Compound, Space group, Case, Method, Valence band maximum below the vacuum level [eV]
orthorhombic As1 B1 Ba3 S7, Pnma, "(102)-oriented surface, outermost layer 2 S, subsurface Ba2S2, from the bulk band edges", r²SCAN+rVV10, 5.1
orthorhombic calcium manganese oxide Ca4Mn2O7, Cmce, "(100)-oriented surface, outermost layer 2 O, subsurface 2 Ca, from the bulk band edges", hybrid DFT (HSE06), 4.1
monoclinic bismuth scandium selenide Bi3ScSe6, P21/m, "(100)-oriented surface, outermost layer BiSe, subsurface Se, from the bulk band edges", hybrid DFT (HSE06), 4.8
BaZn2Si2O7, Cmcm, "(110) surface, ending in 2 O over Si, from the bulk band edges", DFT (r2SCAN), 7.1
PtSnSe, Pca21, "(100) surface, ending in SnSe over 2 Pt, from the bulk band edges", DFT (r2SCAN), 5.2
tetragonal Ga4 Sb2 Se1 Sn1, I-42m, "(001)-oriented surface, outermost layer half a plane of Ga, subsurface SnSe, from the bulk band edges", r²SCAN+rVV10, 4.5
rhombohedral lithium rhodium fluoride LiRhF6, R-3, "(0001)-oriented surface, outermost layer half a plane of Li, subsurface 3 F, from the bulk band edges", hybrid DFT (HSE06), 10.6
tetragonal Al2 Ge1 N4 Zn1, I-42m, "(101)-oriented surface, outermost layer half a plane of Zn, subsurface N, from the bulk band edges", hybrid DFT (HSE06), 6.7